Crystal	Space group	Theory	Result
BeTiF6	#225	r2SCAN, of the electrons alone, at long wavelengths	RI 1.570; Δn 0.000
CsLiCl2	#129	r2SCAN	crystallographic density D_x 3.07 g/cc; ΔE vs. competing phases 7 meV per atom; crystal binding energy relative to isolated atoms 3.38 eV per atom
NaMn2SbS	#99	r2SCAN	crystallographic density D_x 3.80 g/cc; ΔE vs. competing phases 31 meV per atom; crystal binding energy relative to isolated atoms 3.33 eV per atom
lithium antimonate	#161	HSE06	formation energy per atom -1.7 eV per atom